Computed values

r2SCAN+rVV10 predicts that polar orthorhombic (Pca21) HfO2 with V on 6.25% of the cation sites and N on 3.12% of the anion sites (stress-free, one quasi-random Hf30V2O62N2 cell, lowest unconstrained path found for polarization reversal in 32 formula units) (remark: not checked against measurements; the saddle is unconfirmed) has a switching barrier of 60.8 meV per formula unit.
r2SCAN+rVV10 predicts that dysprosium-doped HfO$_2$ in the polar Pca2_1 phase, Dy on 12.5% of cation sites with compensating V_O on 3.12% of O sites (zero stress, one Hf$_{28}$Dy$_4$O$_{62}$ SQS supercell, coherent switching path through the t-phase) (remark: not checked against measurements) has a switching barrier of 41.3 meV per formula unit, an energy of the reversed state relative to the start, with the dopants left in place of 37.2 meV per formula unit and a spontaneous polarization (half the charge switched along c) of 37.5 μC/cm².
r²SCAN predicts that cation-codoped polar orthorhombic HfO$_2$ containing Ga (12.5% of cation sites) and Ta (12.5% of cation sites) (mechanically free, single SQS configuration Hf$_{24}$Ga$_4$Ta$_4$O$_{64}$, uniform polarization flip, spacer layers turn polar and polar layers turn into spacers) (remark: not checked against measurements) has a switching barrier of 10.8 meV per formula unit, an energy of the reversed state relative to the start, with the dopants left in place of 9.3 meV per formula unit and a spontaneous polarization (half the charge switched along c) of 30.8 μC/cm².
PBEsol predicts that Ga-doped wurtzite Zn$_{0.67}$Mg$_{0.33}$O with Ga on 12.5% of cation sites and charge-compensating vacancies on 6.25% of cation sites (σ = 0, Zn$_{23}$Mg$_{16}$Ga$_6$O$_{48}$ SQS (one configuration), lowest path found for P reversal of 48 f.u., no constraint on the path) (remark: not checked against measurements) has a switching barrier of 14.9 meV per formula unit.
PBEsol predicts that wurtzite AlN with Mg on 4.17% of the cation sites and Zr on 4.17% of the cation sites (stress-free, one quasi-random Al44Mg2Zr2N48 cell, lowest unconstrained path found for polarization reversal in 48 formula units) (remark: not checked against measurements) has a switching barrier of 84.2 meV per formula unit.
r²SCAN gives HfO$_2$ (polar orthorhombic, Pca2_1) with Zr on 75% of cation sites, dopants filling adjacent cation planes in turn, the planes perpendicular to the orthorhombic c axis of the polar phase (σ = 0, Zr$_{24}$Hf$_8$O$_{64}$ cell, lowest unconstrained +P → −P path found for 32 f.u.) (remark: not checked against measurements; its saddle is one of uniform reversal) a switching barrier of 50.1 meV per formula unit.
LDA gives Y/F co-substituted polar orthorhombic ZrO$_2$, Y at 6.25% of the cation sublattice and F at 3.12% of the anion sublattice (zero stress, one Zr$_{30}$Y$_2$O$_{62}$F$_2$ SQS supercell, coherent switching, oxygen moving across the cation planes, Pbcm pathway) (remark: not checked against measurements) a switching barrier of 129.8 meV per formula unit, an energy of the reversed state relative to the start, with the dopants left in place of 0.0 meV per formula unit and a spontaneous polarization (half the charge switched along c) of 64.4 μC/cm².
HSE06 on r2SCAN+rVV10 geometries predicts that scandium-doped ZrO$_2$ in the polar Pca2_1 phase, Sc on 6.25% of cation sites with compensating V_O on 1.56% of O sites (film orientation (111), biaxial strain -2%, one Zr$_{30}$Sc$_2$O$_{63}$ SQS, switching path: uniform, polar ↔ spacer layer swap) (remark: not checked against measurements) has a switching barrier of 34.1 meV per formula unit.
r2SCAN+rVV10 gives w-Al$_{0.83}$Sc$_{0.17}$N:Gd with Gd at 16.7% of cation sites (stress-free, single Al$_{32}$Sc$_8$Gd$_8$N$_{48}$ special quasirandom structure, collective polarization reversal through the hexagonal-BN-like intermediate) (remark: not checked against measurements) a switching barrier of 175.1 meV per formula unit and an energy of the reversed state relative to the start, with the dopants left in place of -13.4 meV per formula unit.
HSE06 on r2SCAN+rVV10 geometries gives AlN in the wurtzite structure ((0001) film biaxially strained by -2%, P reversal in 48 f.u., lowest path found, path unconstrained) (remark: not checked against measurements) a switching barrier of 102.7 meV per formula unit.
LDA gives calcium-doped HfO$_2$ in the polar Pca2_1 phase, Ca on 3.12% of cation sites with compensating V_O on 1.56% of O sites ((001) film, in-plane biaxial strain 0%, a single quasi-random Hf$_{31}$CaO$_{63}$ configuration, best (lowest) unconstrained path found for reversing P in 32 f.u.) (remark: not checked against measurements; the path passes a structure below both polar states) a switching barrier of 34.9 meV per formula unit.
LDA predicts that barium-doped HfO$_2$ in the polar Pca2_1 phase, Ba on 9.38% of cation sites with compensating V_O on 4.69% of O sites (zero stress, one Hf$_{29}$Ba$_3$O$_{61}$ SQS supercell, coherent switching path through the t-phase) (remark: not checked against measurements; a more distorted form of the stress-free polar phase is lower; the tetragonal structure is no minimum here, so the path may pass by others) has a switching barrier of 56.3 meV per formula unit, an energy of the reversed state relative to the start, with the dopants left in place of 51.3 meV per formula unit and a spontaneous polarization (half the charge switched along c) of 40.2 μC/cm².
r²SCAN predicts that cation-codoped polar orthorhombic Hf$_{0.5}$Zr$_{0.5}$O$_2$ containing Lu (6.25% of cation sites) and Ta (6.25% of cation sites) (mechanically free, single SQS configuration Hf$_{14}$Zr$_{14}$Lu$_2$Ta$_2$O$_{64}$, uniform polarization flip, spacer layers turn polar and polar layers turn into spacers) (remark: not checked against measurements; another path to the same state is lower) has a switching barrier of 60.6 meV per formula unit.
r2SCAN+rVV10 predicts that polar orthorhombic (Pca21) Hf0.5Zr0.5O2 with Sn on 6.25% of the cation sites and uncompensated vacancies on 1.56% of the O sites (stress-free, one quasi-random Hf15Zr15Sn2O63 cell, uniform polarization reversal with the polar and spacer layers swapping roles) (remark: not checked against measurements; another path to the same state is lower) has a switching barrier of 84.1 meV per formula unit.
r²SCAN predicts that w-GaN:Sc with Sc at 33.3% of cation sites ((0001) film, in-plane biaxial strain +1%, a single quasi-random Ga$_{32}$Sc$_{16}$N$_{48}$ configuration, best (lowest) unconstrained path found for reversing P in 48 f.u.) (remark: not checked against measurements) has a switching barrier of 76.2 meV per formula unit.
LDA predicts that polar orthorhombic ZrO$_2$ with Ti substituting for 18.8% of the cations (zero stress, one Zr$_{26}$Ti$_6$O$_{64}$ SQS supercell, coherent switching, oxygen moving across the cation planes, Pbcm pathway) (remark: not checked against measurements) has a switching barrier of 85.3 meV per formula unit, an energy of the reversed state relative to the start, with the dopants left in place of -1.4 meV per formula unit and a spontaneous polarization (half the charge switched along c) of 67.4 μC/cm².